Computed values

DFT (r2SCAN) gives Ni3RuRh3 (#176) a saturation magnetic polarisation J_s of 0.42 T and a DOS spin polarization at E_F of -8 %.

DFT (r2SCAN) predicts that V6Mn5Co (#71) has a saturation magnetic polarisation J_s of 0.10 T and a DOS spin polarization at E_F of 15 %.

r2SCAN+U predicts that VO2 (#1) has a saturation magnetic polarisation J_s of 0.38 T.

r2SCAN+U gives RbNaNpF6 (#163) a saturation magnetic polarisation J_s of 0.19 T.

r2SCAN+U predicts that Ni5O6 (#12) has a saturation magnetic polarisation J_s of 0.22 T.

DFT (r2SCAN) predicts that La4AlGe (#216) has a saturation magnetic polarisation J_s of 0.11 T and a DOS spin polarization at E_F of 17 %.

DFT (r2SCAN) predicts that Mg5Ni6Al (#71) has a saturation magnetic polarisation J_s of 0.12 T and a DOS spin polarization at E_F of 8 %.

DFT (r2SCAN) predicts that LaZr2Zn9 (#166) has a saturation magnetic polarisation J_s of 0.13 T and a DOS spin polarization at E_F of -26 %.

DFT (r2SCAN) predicts that Na5AmTaP4 (#9) has a saturation magnetic polarisation J_s of 0.30 T.

r2SCAN+U predicts that Eu2CuGe4O12 (P-1) has a saturation magnetic polarisation J_s of 0.59 T.

DFT (r2SCAN) predicts that CoIr (C2/m) has a saturation magnetic polarisation J_s of 1.16 T and a DOS spin polarization at E_F of -19 %.

r2SCAN+U predicts that Sr2FeMoO6 (#12) has a saturation magnetic polarisation J_s of 0.38 T and a DOS spin polarization at E_F of -100 %. Experiment gives Sr2FeMoO6 (tetragonal double perovskite, I4/m) a saturation magnetisation of 0.251 T (room-temperature value implied).

r2SCAN+U predicts that CaFeF4 (C2/c) has a saturation magnetic polarisation J_s of 0.61 T.

r2SCAN+U gives LiMn(HPO4)2 (#18) a saturation magnetic polarisation J_s of 0.33 T.

DFT (r2SCAN) gives La11In6Ge4 (I4/mmm) a saturation magnetic polarisation J_s of 0.016 T and a DOS spin polarization at E_F of -24 %.

r2SCAN+rVV10 gives TlUH2Cl8 (#2) a saturation magnetic polarisation J_s of 0.035 T.

DFT (r2SCAN) gives SrCu2BS4 (#121) a saturation magnetic polarisation J_s of 0.034 T and a DOS spin polarization at E_F of -10 %.

DFT (r2SCAN) predicts that Ce3In (#221) has a saturation magnetic polarisation J_s of 0.47 T and a DOS spin polarization at E_F of 70 %.

DFT (r2SCAN) gives Ba8PtAu2Zn (#10) a saturation magnetic polarisation J_s of 0.006 T and a DOS spin polarization at E_F of 4 %.

r2SCAN+rVV10 predicts that C6H8Mn3O10P2 (#14) has a saturation magnetic polarisation J_s of 0.17 T.

DFT (r2SCAN) predicts that CaCo2Si2N (#139) has a saturation magnetic polarisation J_s of 0.093 T and a DOS spin polarization at E_F of -14 %.

DFT (r2SCAN) predicts that UMo13P9 (#187) has a saturation magnetic polarisation J_s of 0.067 T and a DOS spin polarization at E_F of 11 %.

r2SCAN+U gives CsRb2CrO4 (#121) a saturation magnetic polarisation J_s of 0.068 T.

DFT (r2SCAN) predicts that Ba6PdAg (#163) has a saturation magnetic polarisation J_s of 0.010 T and a DOS spin polarization at E_F of -5 %.

DFT (r2SCAN) gives Sr2ZnRhO5 (#36) a saturation magnetic polarisation J_s of 0.099 T.

DFT (r2SCAN) gives ZrCoRu2C (P4/mmm) a saturation magnetic polarisation J_s of 0.21 T and a DOS spin polarization at E_F of -43 %.

r2SCAN+U gives U2Ta6O19 (#63) a saturation magnetic polarisation J_s of 0.13 T.

DFT (r2SCAN) predicts that La6IrIn2 (#189) has a saturation magnetic polarisation J_s of 0.033 T and a DOS spin polarization at E_F of 23 %.

DFT (r2SCAN) predicts that TlGd(SeO4)2 (#164) has a saturation magnetic polarisation J_s of 0.36 T.

DFT (r2SCAN) predicts that BaCa (#51) has a saturation magnetic polarisation J_s of 0.008 T and a DOS spin polarization at E_F of -3 %.

r2SCAN+U+rVV10 gives Li3MoBr8 (#3) a saturation magnetic polarisation J_s of 0.039 T and a DOS spin polarization at E_F of 77 %.

r2SCAN+U gives Rb2NaUCl6 (#14) a saturation magnetic polarisation J_s of 0.11 T.